Simulation summary

1. AlCoB4 [Cmmm]: DFT (r2SCAN) cell volume per atom 8.1 Å³/atom
2. α-WO3 [P4/ncc]: r2SCAN+U ρ_calc 7.11 g/cm3, decomposition energy ΔE_d (compound minus competing phases) -53 meV per atom [expt.: WO3 (P21/c): density = 7.16 g/cm³ (crystalline, approximate)]
3. PbRb2F6 [P-3m1]: r2SCAN0 ion-clamped dielectric constant 2.13, minimum optical phonon frequency at q = 0 37 cm⁻¹, highest optical phonon frequency for q → 0 including the nonanalytic term 549 cm⁻¹
4. AlSnSbTe [R3m]: r2SCAN+rVV10 modulus of elasticity in shear 14 GPa, Young's modulus (Y) 34 GPa
5. Ti2ScB2N2 [P-3m1]: DFT (r2SCAN) 300 K resistivity of 8-nm-wide square nanowires from r2SCAN, corrected for spin-orbit interaction where applicable 31.1 μΩ-cm, electron Drude lifetime τ_D at room temperature from r2SCAN, with spin–orbit correction if any 14.9 fs, ρ_ph(77 K) from Ziman's resistivity formula 1.06 μΩ-cm, plasma energy ħω_p calculated with r2SCAN, including any SOC shift 3.67 eV, d ln ρ_e-ph/dT at room temperature (r2SCAN, SOC-corrected where applicable) 0.497 % per K, resistivity anisotropy ρ_max/ρ_min (r2SCAN, with any spin-orbit correction) 5.93
6. TaHfO3N [P2_1]: hybrid DFT (HSE06) cell volume per atom 11.1 Å³/atom
7. BeGa2O4 [I-42d], temperature: 300: DFT (r2SCAN) r2SCAN BTE lattice thermal conductivity along c at room temperature 25.58 W m⁻¹ K⁻¹, κ_lat/α_linear (r2SCAN, 300 K) 9.35 MW/m
8. Al2BeGeN4 [I-4]: DFT (r2SCAN) magnetization M 0.00 μB per atom
9. ScAgBaTe3 [Cmcm], temperature: 600, bands: hse06, carriers: electrons, doping: 19: phonons at Γ and the response to a field (r2SCAN) total (electronic + ionic) dielectric constant passed to AMSET 22.2, effective polar optical phonon energy ħω_po 20 meV
10. Ca6ZrO8 [Fm-3m]: r2SCAN, quasi-harmonic to first order α_V/3 at room temperature (r2SCAN) 11.3 10⁻⁶/K, linear thermal expansivity α averaged from 300 K to 1000 K using the r2SCAN meta-GGA 12.6 10⁻⁶/K, mode-averaged Grüneisen parameter at room temperature calculated with the r²SCAN functional 1.52, r2SCAN thermal pressure coefficient at room temperature 3.55 MPa/K
11. NiBr2O6 [P3], temperature: 300: Boltzmann equation in the hybrid HSE06 (remark: without scattering by spins) directionally averaged HSE06 κ_L at room temperature 1.07 W m⁻¹ K⁻¹, κ_L along the lowest-κ direction at room temperature (HSE06, BTE) 0.63 W m⁻¹ K⁻¹, max-to-min anisotropy ratio of the phonon thermal conductivity at room temperature from HSE06 BTE calculations 2.06
12. ZnAuMg [P4/nmm]: r2SCAN, from the optical spectrum plasma frequency of the Drude term 7.52 eV